Crystal  Space group  System  Theory  Remark  Result
RhPt<sub>2</sub>Al<sub>3</sub>  -  (110)-oriented film, t ≈ 8 Å, outermost Al atoms replaced with Ru  DFT-r2SCAN  -  electronic density of states near the Fermi level (within about 0.2 eV) 0.608 states/eV per atom; DOS spin polarization near E<sub>F</sub> -5.41 %; largest on-site spin moment 1.956 Bohr magnetons
MgYPt<sub>2</sub>Si<sub>2</sub>(11-20) surface  No. 164  10.5 Å thick  v2-sregTM  -  electronic density of states near the Fermi level (within about 0.2 eV) 0.522 states/eV per atom
Sc<sub>3</sub>Cu(010) surface  No. 71  7.1 Å thick  vdW-DF2  -  electronic density of states near the Fermi level (within about 0.2 eV) 1.955 states/eV per atom
HfPdSi  No. 189  -  DFT-PBEsol  -  electronic density of states near the Fermi level (within about 0.2 eV) 0.389 states/eV per atom; Voigt–Reuss–Hill shear modulus 85.30 GPa; E<sub>Hill</sub> 221.2 GPa; elastic constant C<sub>11</sub> 275.9 GPa; elastic constant C<sub>12</sub> 125.3 GPa; elastic constant C<sub>13</sub> 141.9 GPa
NpPt  No. 63  -  DFT-PBEsol  -  electronic density of states near the Fermi level (within about 0.2 eV) 3.752 states/eV per atom; average band velocity magnitude at E<sub>F</sub> 1.030 10⁵ m/s; DOS spin polarization near E<sub>F</sub> 84.16 %; largest on-site spin moment 3.354 Bohr magnetons
RbKPt2O4  Amm2  -  r2SCAN+rVV10  -  electronic density of states near the Fermi level (within about 0.2 eV) 0.572 states/eV per atom
Ba2Cu3O5  Cmmm  (100) surface, 5.9 Å film  DFT-HSE06  -  electronic density of states near the Fermi level (within about 0.2 eV) 0.215 states/eV per atom
ScPtAgZn  No. 216  -  DFT-PBEsol  -  electronic density of states near the Fermi level (within about 0.2 eV) 0.490 states/eV per atom; average band velocity magnitude at E<sub>F</sub> 6.520 10⁵ m/s; Voigt–Reuss–Hill shear modulus 29.29 GPa; E<sub>Hill</sub> 81.94 GPa; elastic constant C<sub>11</sub> 148.7 GPa; elastic constant C<sub>12</sub> 127.8 GPa
VWMoRu(110) surface  No. 216  6.5 Å thick  MS1  -  electronic density of states near the Fermi level (within about 0.2 eV) 0.956 states/eV per atom
Ge<sub>3</sub>SiC  No. 8  -  MS-B86bl  -  electronic density of states near the Fermi level (within about 0.2 eV) 0.032 states/eV per atom
NbNi8  -  (100) film, about 11 Å thick ({110} on the underlying cubic axes), with Cu for the outermost Ni  DFT-r2SCAN  -  electronic density of states near the Fermi level (within about 0.2 eV) 0.778 states/eV per atom; DOS spin polarization near E<sub>F</sub> -50.66 %; largest on-site spin moment 0.483 Bohr magnetons
Ni<sub>2</sub>SnAs  No. 59  -  DFT-r2SCAN  -  electronic density of states near the Fermi level (within about 0.2 eV) 0.519 states/eV per atom
Zr<sub>2</sub>CrN<sub>3</sub>(010) surface  No. 71  9.0 Å thick  DFT-HSE06  -  electronic density of states near the Fermi level (within about 0.2 eV) 0.195 states/eV per atom; DOS spin polarization near E<sub>F</sub> -35.38 %; largest on-site spin moment 3.062 Bohr magnetons
TaW<sub>3</sub>  -  (010)-oriented film, thickness ≈ 9 Å, indexed as {110} in the underlying cubic cell  DFT-PBEsol  -  electronic density of states near the Fermi level (within about 0.2 eV) 0.667 states/eV per atom
Au<sub>3</sub>Sn<sub>2</sub>Bi(100) surface  No. 11  14.4 Å thick  TM  doubtful  electronic density of states near the Fermi level (within about 0.2 eV) 0.442 states/eV per atom
HfZr2Rh2NiAl3  Amm2  (010) surface, 6.1 Å film  r2SCAN+rVV10  doubtful  electronic density of states near the Fermi level (within about 0.2 eV) 0.942 states/eV per atom
SrAuZn<sub>3</sub>  No. 107  -  r2SCAN+SOC  -  electronic density of states near the Fermi level (within about 0.2 eV) 0.481 states/eV per atom
AlB2-type tantalum diboride(11-20) surface  -  7.7 Å thick  DFT (LDA)  -  electronic density of states near the Fermi level (within about 0.2 eV) 0.233 states/eV per atom
SrMg<sub>3</sub>La<sub>2</sub>(110) surface  No. 123  8.4 Å thick  v2-sregTM  doubtful  electronic density of states near the Fermi level (within about 0.2 eV) 1.201 states/eV per atom
MgZr<sub>2</sub>N(11-20) surface  No. 160  6.5 Å thick  DFT-PBEsol  -  electronic density of states near the Fermi level (within about 0.2 eV) 0.894 states/eV per atom
Zr5TaZn4  P4/mmm  (110) surface, 9.4 Å film  DFT-PBEsol  -  electronic density of states near the Fermi level (within about 0.2 eV) 1.059 states/eV per atom
TiWCr2N2  P4mm  (110) surface, 8.3 Å film  DFT (LDA)  -  electronic density of states near the Fermi level (within about 0.2 eV) 0.491 states/eV per atom
La4YSe5  I4/mmm  -  r2SCAN+rVV10  -  electronic density of states near the Fermi level (within about 0.2 eV) 0.579 states/eV per atom
Ca<sub>2</sub>PdAu  -  (110)-oriented film, t ≈ 10 Å, outermost Ca atoms replaced with Ba  MS-B86bl  -  electronic density of states near the Fermi level (within about 0.2 eV) 0.586 states/eV per atom